gas-phase reaction Al(CH2CHCH2)(CH3)2 → Al(CH3) + CH3CH2CHCH2 by r2SCAN-D4//PBE0-D3(BJ) (remark: not checked against measurements) → reaction enthalpy at 298 K 192.9 kJ mol⁻¹
t-zirconium(IV) oxide, iridium substitutional on zirconium (Ir_Zr) by r2SCAN (remark: the spin is unsure) → number of unpaired electrons in the +7 charge state 2, number of unpaired electrons in the +5 charge state 2, number of unpaired electrons in the +2 charge state 3, number of unpaired electrons in the 0 charge state 1, number of unpaired electrons in the -1 charge state 0.0, number of unpaired electrons in the -3 charge state 0.0
bare (110) face of tungsten, (cyclopentadienyl)tris(dimethylamido)hafnium adsorbed on a full inhibitor layer of benzenethiol (bound by PhSH → C6H5* + S* + ½ H2; 2.0 per nm²), less one molecule per cell,, 1.48 nm² cell by transition-state theory on optB88-vdW//r2SCAN+rVV10 (remark: not checked against measurements; with estimated vibrations) → activation energy for molecular desorption from the Arrhenius equation at 250 °C 1.44 eV, decadic logarithm of the molecular desorption rate constant in s⁻¹ at 150 °C 6.9, decadic logarithm of the molecular desorption rate constant in s⁻¹ at 250 °C 10.2, decadic logarithm of the molecular desorption rate constant in s⁻¹ at 350 °C 12.4
the aqueous cleavage of the Si-H bond of SiH3-H by OH⁻, 3 further explicit waters, etchant at 1 mol/L, associative path by PBE0-D3(BJ)/SMD//B3LYP-D4 (remark: this method missed its lab check; the change with temperature is unreliable) → log10 of the reaction rate per bond in 1/s from the Eyring equation at 80 °C with 1 M etchant 2.1
two-atom system of uncharged Mn and Te in free space, lowest electronic state found, spin-unrestricted by scalar-relativistic PBE0 (remark: unlike r2SCAN's) → net unpaired electron count at an internuclear distance of 0.35 Å 3, net unpaired electron count at an internuclear distance of 1 Å 1
hydrogen-covered silicon (110), band of the Si-H stretch of SiH bonded to Ge and two Si (2 modes per cell) at the reacting site before the step H* + H* → H2(g) (at two bonded surface atoms (Si-H and Ge-H)), 1.3 nm² cell by rev-vdW-DF2 → mean internuclear distance r of the bonds taking part in the stretch 1.507 Å
AlMe2(OiPr) adsorbed on hydroxylated wurtzite ZnO(10-10), with 3.0 terminal OH, 3.0 bridging OH and 3.0 H2O per nm², coverage 0.75 per nm², intact by r2SCAN+rVV10 → deformation energy of the substrate 1.00 eV, ΔE_def of the adsorbate 0.62 eV, interaction energy between the distorted adsorbate and distorted surface -3.84 eV, non-local van der Waals contribution to the adsorption energy -0.51 eV
a-InGaZnO₄, O atom (bonded to 2 In, 1 Ga and 1 Zn; 3.68 Å from the defect) at an O vacancy (charge +2; the missing O was bonded to 1 Ga and 3 Zn; nearest metals Zn at 2.1 Å, Zn at 2.1 Å, Ga at 2.1 Å, Zn at 2.3 Å and Ga at 3.1 Å) by r2SCAN (remark: not checked against measurements; a learned potential made the glass; without the cell's charged background, about 0.2 eV higher per unit of positive charge; with the core hole its sign may differ) → O 1s binding energy shift in the initial-state approximation, relative to the O mean in the pristine film 0.97 eV, O 1s binding energy shift in the initial-state approximation, relative to the same atom without the defect 0.29 eV
near-interface O interstitial at Al₂O₃ on GaN(0001), 3.1 Å into the amorphous Al2O3 from interface 1, the Ga face, (0001), of GaN against Al2O3, bonded to 2 Al + 1 O at charge 0, bonded to 3 Al at charge -2 by HISS (remark: one site in one model; the same calculation in HSE06 missed its lab check) → 0/-2 CTL relative to the GaN VBM 1.40 eV
interstitial H near the interface of Hf0.5Zr0.5O2/SiO2 on Si(001), 1.0 Å into the Si from interface 1, the upper (001) face of Si against SiO2, bonded to 2 Si at charge +1, bonded to 1 Si at charge -1 by TASK (remark: one site in one model; shallow levels aren't counted; its depth differs with its charge) → stable charge state at the Si VBM 1 e, thermodynamically stable charge state for EF at the Si CBM -1 e
α-cristobalite SiO₂(101) with a surface F concentration of 4.9 × 10¹⁴ atoms/cm², etch step (*O)SiF3 + FNO(g) → *ONO + SiF4(g) (FNO breaking the last Si-O back bond; once the site has reacted with 2 HF), 1.63 nm² cell by r2SCAN+rVV10 → ΔE_ZPE, adsorbed reactant to TS 0.01 eV, ZPE correction to the transition-state energy relative to the separated reactants 0.04 eV, zero-point energy correction to the adsorption energy prior to reaction 0.03 eV, change in zero-point energy from isolated reactants to isolated products 0.00 eV
fluorinated m-HfO₂(1̄11) with 18.3 F/nm², reaction Hf* + 4 F* + 2 pyridine(g) → Hf vacancy + HfF4(py)2(g) (py = pyridine) at a top Hf atom (originally bonded to already come out onto the surface, 6.3 Å from its site, and has 6 F), in a rebuilt form of the surface, 1.31 nm² cell by HSE06-D3(BJ)//r2SCAN+rVV10 (remark: not checked against measurements; the surface has many rebuilt forms, and lower ones may exist; the surface is metastable, as it has a lower form) → ΔE_overall per atom removed 0.52 eV
HCl adsorbed on Cu(100), with half a layer of Cl in fourfold hollows (c(2×2)), coverage 0.99 per nm², intact by r2SCAN+rVV10 (remark: not checked against measurements) → electronic adsorption energy ΔE_ads, exothermic negative -0.17 eV
antiparallel ZrSe₂ bilayer undergoing an interlayer translation from the AbC AcB to the AbC BaC registry, at -2% biaxial strain, sites lettered from the bottom, anions in capitals by optB86b-vdW (remark: not checked against measurements; rough, as the gap is nearly or fully closed) → change in the vacuum-to-vacuum electric potential difference, top minus bottom -172.3 mV, switchable 2D sheet polarization (half the size of the change in dipole per area normal to the plane) 0.763 pC/m
Si dangling bond back-bonded to three O atoms near the Si(001)/SiO₂ interface, model 3, 3.6 Å into the amorphous SiO2 from interface 2, total charge 0, reaction: Si• + H2 → Si-H + H by HISS (remark: one path at one site in one model; the same calculation in HSE06 missed its lab check) → activation energy of the forward reaction 0.47 eV, reverse energy barrier 0.25 eV, reaction energy, ΔE 0.23 eV
wurtzite GaN with Sc on 4.17% of the cation sites, stress-free, one quasi-random Ga46Sc2N48 cell by HSE06 → a-axis lattice constant 3.198 Å, c-axis lattice parameter 5.187 Å